Simulation summary

potassium triniobate (Cmcm), vacancy on the O sublattice, Wyckoff site 8f, x = 0, y = 0.3, z = 0.59, optimal growth conditions for forming this defect
functional: r2SCAN with HSE06 band edges
remark: further charges may be stable
ΔE_f(q = +2) with the Fermi energy at the VBM: -4.70 eV
ΔE_f(q = 0) with the Fermi energy at the VBM: 2.68 eV

ZnMg₂SeS₂ (Cmc2₁), Al atom occupying a Mg lattice site, in the growth regime where the defect forms most readily
functional: r2SCAN with HSE06 band edges
remark: further charges may be stable
ΔE_f(q = +1) with the Fermi energy at the VBM: -2.29 eV
ΔE_f(q = -1) with the Fermi energy at the VBM: 5.35 eV

beta-aluminum titanate (Cmcm), Ga atom occupying a Ti lattice site, in the growth regime where the defect forms most readily
functional: r2SCAN with HSE06 band edges
remark: further charges may be stable
ΔE_f(q = +1) with the Fermi energy at the VBM: 0.83 eV
ΔE_f(q = 0) with the Fermi energy at the VBM: 1.66 eV
ΔE_f(q = -1) with the Fermi energy at the VBM: 3.00 eV

ordered AlAs₀.₅P₀.₅ (P4̄m2), Si atom occupying an Al lattice site, in the growth regime where the defect forms most readily
functional: r2SCAN with HSE06 band edges
ΔE_f(q = +1) with the Fermi energy at the VBM: -0.90 eV
ΔE_f(q = 0) with the Fermi energy at the VBM: 0.98 eV